Computed values

* TiPd$_3$Zn$_2$ (space group P4/mmm): DFT (PBEsol) c-axis unscreened plasma energy 5.483 eV, direction-averaged resistivity scaling figure of merit (ρ$_{0λ}$) 11.41 10⁻¹⁶ Ω m², basal-plane resistivity scaling figure of merit (ρ$_{0λ}$) 11.25 10⁻¹⁶ Ω m², ρ$_0$ × λ (∥ c) 11.75 10⁻¹⁶ Ω m², Poisson's ratio (Voigt–Reuss–Hill average) 0.338, speed of sound (longitudinal, polycrystalline) 5.054 km/s
* Sr$_2$TiGaN (space group P4/mmm): DFT (PBEsol) c-axis unscreened plasma energy 3.598 eV, direction-averaged resistivity scaling figure of merit (ρ$_{0λ}$) 27.41 10⁻¹⁶ Ω m², basal-plane resistivity scaling figure of merit (ρ$_{0λ}$) 41.40 10⁻¹⁶ Ω m², ρ$_0$ × λ (∥ c) 16.36 10⁻¹⁶ Ω m², Poisson's ratio (Voigt–Reuss–Hill average) 0.220, speed of sound (longitudinal, polycrystalline) 4.949 km/s
* MoCuNi2 (space group I4/mmm), on the lattice of MoPtNi2: DFT (PBEsol) (remark: doubtful) c-axis unscreened plasma energy 2.695 eV
* ScHfCu$_4$ (space group P4/mmm), keeping the ScHfAu$_4$ lattice: r2SCAN meta-GGA (remark: doubtful) c-axis unscreened plasma energy 2.159 eV, ρ$_0$ × λ (∥ c) 64.95 10⁻¹⁶ Ω m²